Computed values

Formula & Space group & Case & Theory & Remark & Result \\
\hline
monoclinic Ta$_2$Mo$_2$CN & Pm, #6 & - & r2SCAN & - & density of states within about 0.2 eV of the Fermi energy 0.397 states/eV per atom; unscreened plasma energy averaged over polarisation directions 5.049 eV; mean ρ$_0$ × λ over crystal directions 11.50 10⁻¹⁶ Ω m² \\
trigonal ordered Cd$_{0.25}$Hg$_{0.25}$Zn$_{0.5}$S & P3m1, #156 & - & PET-OMAD-S+D3(BJ) (machine-learned potential) & without LO-TO splitting & top zone-centre optical mode 349 cm-1 \\
tetragonal YTe$_2$ & P4/nmm, #129 & - & HSE06 & doubtful & density of states within about 0.4 eV of the Fermi energy 0.140 states/eV per atom \\
orthorhombic TaNbFe & Imma, #74 & - & HISS & - & minimum optical phonon frequency ω$_{min}$ at the Γ point (imaginary modes negative) -53.71 cm-1 \\
rhombohedral CsTlBr$_2$ & R$\bar{3}$m, #166 & - & r2SCAN+rVV10+SOC & - & electron effective mass m* 0.49 m0 \\
AlB4N4P & R3m & +2.4% shear strain between [11-20] and [1-100] & r2SCAN & - & average distance from each atom to its closest neighbor 1.621 angstrom; distance from aluminum to the closest atom in its first coordination shell 1.776 angstrom; maximum first-shell bond length around aluminum 1.889 angstrom \\
tetragonal Ba$_2$IrZnN & P4/mmm, #123 & - & r2SCAN & - & lattice parameter a 5.806 angstrom; c-axis lattice parameter 3.769 angstrom; density 7.140 g cm⁻³; average distance from each atom to its closest neighbor 2.607 angstrom; distance from barium to the closest atom in its first coordination shell 2.903 angstrom; maximum first-shell bond length around barium 2.903 angstrom \\
orthorhombic ordered Ga$_{0.4}$Al$_{0.6}$P$_{0.8}$As$_{0.2}$ & Imm2, #44 & -2.4% (010) biaxial strain & GFN1-xTB (tight binding) & - & average volume per atom 21 Å³ per atom \\